Simulation summary

crystal & symmetry & case & method & result & measured \\
\hline
Mg₆Zn₅In₂Sb₂O₁₈F₂ & No. 82 & - & r2SCAN+U, scaled to measurement & energy of Mn²⁺'s emission from r2SCAN+U 2.38 eV & - \\
NbMoAs₂S₄(001) & No. 11 & - & r²SCAN & work function 6.21 eV & - \\
Fe₄SiBi₂(110) & No. 140 & - & r²SCAN & surface energy 0.34 J/m2 & - \\
Zn₅Al₃CrTa₃N₁₂ & No. 7 & - & HSE & theoretical band gap with spin-orbit coupling 1.70 eV & - \\
ScFeCo & No. 74 & - & r²SCAN & shear modulus 66 GPa; Young's modulus 169 GPa & - \\
GeMoS₂Cl₄ & No. 149 & - & HSE & theoretical least direct gap 2.17 eV; theoretical band gap with spin-orbit coupling 2.07 eV & - \\
LaMoO₅ & No. 14 & point defect N(O) & the study of a defect (r2SCAN, along one configuration coordinate) & defect's Huang-Rhys factor 26.5; room-temperature width of the acceptor's emission band 0.79 eV & - \\
Li₂MgGeSe₄ & No. 121 & - & r²SCAN & density 3.69 g/cm³; energy above competing phases 10 meV/atom; cohesive energy 3.41 eV/atom & Li2MgGeSe4 (orthorhombic): density 3.686 g/cm³ (single crystal, 153 K, calculated from X-ray cell) \\
Hf₂SiAs₃ & No. 115 & - & r2SCAN+rVV10 & density 9.42 g/cm³; energy above competing phases -2 meV/atom; cohesive energy 5.39 eV/atom; states at Fermi level 0.26 per eV per atom & - \\
beta-PbO(100) & - & - & RPBE & adsorption energy of H by RPBE 1.34 eV & - \\
Mg3Pd2 & P4/mbm & - & r²SCAN & bulk modulus 80 GPa & - \\
AcO & No. 164 & - & r2SCAN+rVV10 & volume 26.5 Å³/atom & - \\